{"formula": "barium magnesium platinum oxide (BaMgPt2O6)", "sg": "Amm2", "xc": "MACE-MPA-0 (machine-learned potential)", "lowest optical phonon at the zone centre (negative if imaginary) [cm⁻¹]": 80.74}
{"formula": "Ba2SrCaS4", "sg": "P2/m", "xc": "DFT-PBEsol", "remark": "doubtful", "mean electron mass [electron masses]": 0.42}
{"formula": "elpasolite AlH6K2Li", "case": "at 1.5 GPa", "xc": "DFT (LDA)", "static permittivity": 8}
{"formula": "GeSbSe3", "sg": "R-3", "case": "+0.5% uniaxial strain along [1-100]", "xc": "HSE06+D3(BJ)", "calculated band gap [eV]": 0.4}
{"formula": "Cd3MgSe3Te", "sg": "P3m1", "xc": "evGW0@r2SCAN", "calculated smallest direct gap [eV]": 1.433}
{"formula": "In2MgSSeTe2", "sg": "P1", "xc": "RS-DDH", "calculated band gap [eV]": 2.0}
{"formula": "magnesium yttrium platinum silicide (Mg3Y3PtSi2)", "sg": "P-62m", "xc": "optB86b-vdW", "density of states within about 0.2 eV of the Fermi level [states/eV per atom]": 0.407}
{"formula": "AsCa4CsP2", "sg": "P4/mmm", "xc": "DFT-PBEsol", "elastic constant C44 [GPa]": -1.84}
{"formula": "In3Sn intermetallic", "sg": "I4/mmm", "xc": "DFT-PBEsol", "energy of formation [eV per atom]": 0.0}
{"formula": "AlBNP", "sg": "Pmm2", "case": "-1% biaxial strain in the (010) plane", "xc": "DFT (r2SCAN)", "remark": "without LO-TO splitting", "top optical phonon [cm⁻¹]": 809}
{"formula": "Ta3W2Ni intermetallic", "sg": "P4/mmm", "xc": "DFT (LDA)", "density of states within about 0.2 eV of the Fermi level [states/eV per atom]": 1.080}
{"formula": "B1 CdSe", "xc": "DFT (LDA)", "remark": "doubtful", "density of states within about 0.4 eV of the Fermi level [states/eV per atom]": 0.299}
{"formula": "Pd2AuCu3 intermetallic", "sg": "P4/mmm", "xc": "PET-OMAD-S (machine-learned potential)", "energy of formation [eV per atom]": -0.1}
{"formula": "sodium yttrium oxide (NaYO2)", "sg": "P63/mmc", "case": "+2% uniaxial strain along [11-20]", "xc": "DFT (r2SCAN)", "mean transverse strain [%]": -0.372}
{"formula": "Au2Cu intermetallic", "sg": "I4/mmm", "xc": "EAM (force field)", "remark": "without LO-TO splitting", "top optical phonon [cm⁻¹]": 177}
{"formula": "strontium copper oxide (SrCu2O3)", "sg": "Cmmm", "xc": "PBEsol+SOC", "density of states within about 0.2 eV of the Fermi level [states/eV per atom]": 0.312}
{"formula": "Hf4CoMg", "sg": "P4/mmm", "xc": "DFT (r2SCAN)", "lattice constant a [Å]": 3.167, "lattice constant c [Å]": 12.01, "density [g/cm³]": 10.99, "mean distance to the nearest neighbour [Å]": 2.930, "mean distance from Mg to its 12 nearest neighbours [Å]": 3.194}
{"formula": "Zr4PdHg intermetallic", "sg": "P4/mmm", "xc": "PET-OMat-S (machine-learned potential)", "bulk modulus [GPa]": 102}
{"formula": "silver aluminum selenide (AgAlSe2)", "sg": "P3m1", "case": "+1.5% uniaxial strain along [1-100]", "measured": "unstrained AgAlSe2 (chalcopyrite, I-42d): band gap = 2.55 eV", "xc": "evGW0@r2SCAN", "calculated smallest direct gap [eV]": 2.194}
{"formula": "AlAsBiIn", "sg": "P-4m2", "xc": "PET-MAD-S 1.6 (machine-learned potential)", "energy of formation [eV per atom]": -0.2}
{"formula": "Sn2S3Te", "sg": "P3m1", "xc": "BEEF-vdW", "remark": "doubtful: it relaxed to a cell whose proportions differ from the given one's by over 8%", "volume [Å³ per atom]": 28}
{"formula": "indium gallium antimonide (In3GaSb4)", "sg": "R3m", "xc": "LAK", "density of states within about 0.2 eV of the Fermi level [states/eV per atom]": 0.022}
{"formula": "D022 Ni3W", "xc": "DFT-PBEsol", "elastic Debye temperature [K]": 436.4}
{"formula": "AuBO2", "sg": "C2/c", "xc": "HSE06+D3", "lowest optical phonon at the zone centre (negative if imaginary) [cm⁻¹]": 89.45}
{"formula": "CuAuO2", "sg": "R-3m", "xc": "rev-vdW-DF2", "density of states within about 0.2 eV of the Fermi level [states/eV per atom]": 0.492, "mean Fermi velocity [10⁵ m/s]": 3.258}
{"formula": "hexagonal Na3P", "xc": "hybrid DFT (HSE06)", "calculated band gap [eV]": 1.1}
{"formula": "ScZrRu2 intermetallic", "sg": "Fm-3m", "xc": "DFT-PBEsol", "density of states within about 0.2 eV of the Fermi level [states/eV per atom]": 0.412, "mean Fermi velocity [10⁵ m/s]": 6.790, "Drude plasma energy (mean over directions) [eV]": 5.827, "resistivity times mean free path, ρλ (mean over directions) [10⁻¹⁶ Ω m²]": 10.96}
{"formula": "CHf4O3", "sg": "Pm-3m", "xc": "SevenNet-l3i5 (machine-learned potential)", "remark": "without LO-TO splitting", "top optical phonon [cm⁻¹]": 586}
{"formula": "GeO6SnTi", "sg": "P312", "xc": "hybrid DFT (HSE06)", "density [g/cm³]": 5.952, "mean distance to the nearest neighbour [Å]": 1.916, "lattice constant a [Å]": 4.934, "lattice constant c [Å]": 4.435, "mean distance from the Ti site to its 6 nearest neighbours [Å]": 1.938}
{"formula": "La2FeAlO6", "sg": "I4/m", "case": "+3% biaxial strain in the (001) plane, other dimensions held", "xc": "HISS", "remark": "not the ground state", "net moment [μB per atom]": 0.5}
{"formula": "L12 Fe3Pt", "case": "+3% biaxial strain in the (111) plane, other dimensions held", "xc": "MEAM (force field)", "remark": "without LO-TO splitting", "top optical phonon [cm⁻¹]": 200}
{"formula": "HfSTe", "sg": "P-3m1", "xc": "r2SCAN+rVV10+SOC", "volume [Å³ per atom]": 26}